First-principles data

According to DFT-PBEsol, the (10-10) surface of Y3IrNi2Al3 (space group P-62m) (18.1 Å film) has a work function of 3.12 eV.
According to DFT-HSE06, the (110) surface of BaAu2InSn (space group P4/nmm) (7.3 Å film) has a work function of 3.58 eV.
According to r2SCAN+SOC, a (10-10)-oriented surface of zirconium molybdenum boride Zr2MoB6 (space group No. 191) (4.6 Å slab) has a work function of 4.13 eV.
At the DFT-PBEsol level, a (100)-oriented surface of IrRh2Zn intermetallic (space group No. 139) (7.6 Å slab) shows a work function of 5.12 eV.
According to DFT (LDA), a (10-10)-oriented surface of magnesium copper phosphide MgCuP (space group No. 186) (3.4 Å slab) (remark: doubtful) has a work function of 4.41 eV.
At the HSE06+D3(BJ) level, a nanosheet of Sn2Se3 (tin sesquiselenide) (space group No. 166) (1-layer slab) (remark: doubtful) shows a work function of 5.07 eV.
At the BEEF-vdW level, a (100)-oriented surface of Mg4LaIr2 intermetallic (space group No. 136) (12.6 Å slab) shows a work function of 3.99 eV.
At the DFT (LDA) level, the (100) surface of CoGe2 (space group C2/m) (3.6 Å film) shows a work function of 4.13 eV.